Hartree-Fock predicts that LiFeTi2O6 (R3) (remark: not the ground state) has a mean atomic volume of 10.2 Å³ per atom.
EAM (force field) gives intermetallic AuNi7 (Fm-3m) a mean atomic volume of 11.6 Å³ per atom.
r2SCAN gives scandium silver sulfide (ScAgS2) (P-421m) a hole conductivity effective mass (directional harmonic mean) of 0.595 m0, an isotropic shear modulus μ (Hill approximation) of 35.72 GPa, a VRH-averaged elastic modulus E of 92.63 GPa, an elastic modulus C11 of 115.7 GPa and an elastic modulus C12 of 48.76 GPa.
r²SCAN+rVV10 gives RuAu5 (Cmmm) a mean atomic volume of 16.9 Å³ per atom.
HSE06 gives barium strontium aluminum oxide (BaSrAl4O8) (P-31m) a theoretical Eg (direct) of 6.205 eV.
LDA gives Au2AsPO8 (C2) (+2.4% strain applied along the [010] axis) a theoretical Eg (direct) of 1.854 eV.
HSE06+BSE predicts that ZnPSeS2 (C2/m) has a refractive index at 589 nm including excitonic effects of 2.825.
vdW-DF-cx gives strontium magnesium mercury nitride (SrMgHgN2) (I4mm) (remark: without LO-TO splitting) a maximum zone-center phonon frequency (no LO-TO splitting) of 630 cm^-1.
r²SCAN+rVV10 gives Pt2Te2Cl3F (P1) an electron effective mass m* of 0.58 m0.
PET-MAD-S 1.6 (machine-learned potential) predicts that Pb3ZnSTe3 (R3m) (remark: doubtful: this method may have relaxed the cell to another structure than the given one; without LO-TO splitting) has a maximum zone-center phonon frequency (no LO-TO splitting) of 198 cm^-1.
HSE06 gives Ti4NiPd (P4/mmm) a bulk modulus of 156 GPa.
HSE06 predicts that barium copper gold oxide (Ba2CuAuO4) (P4/mmm) ((100)-plane biaxial strain: -3%) (remark: doubtful: the cells may be in different spin or electronic states, so their differences needn't come from the stated change) has a highest spin moment of any atom of 0.151 μ_B and an energy relative to the unstrained structure of 24.49 meV/atom.